Computed values

MACE-MPA-0 (machine-learned potential) predicts that CrWCN (P3m1) has a bulk modulus of 284 GPa. HSE06 gives TiO (Fm-3m) a calculated band gap of 0.00 eV. PBEsol gives CuGa₄Al (I4/mcm) a density of states within about 0.4 eV of the Fermi level of 0.321 states/eV per atom. HSE06 predicts that the TaIrCo (10-10) surface (P6₃/mmc) (d_slab = 7.3 Å) has a work function of 3.63 eV. LDA predicts that Ba2Sr2P2O (I4/mmm) has a lowest optical phonon at the zone centre (negative if imaginary) of 43.91 cm⁻¹. EV93 predicts that an arsenic-on-nitrogen substitution in Ca₂NiN₂ (I4/mmm) (1-in-12 replacement) has a net spin moment of the cell of 0.001 μB and a largest spin moment on one atom of 1.035 μB. HSE06 predicts that the (010) surface of SnZnO2 (Pm) (15.3 Å film) has an electron affinity of 2.85 eV. LDA predicts that Fe₄RhPt (P2/m) has a magnetic moment of 2.10 μB/atom.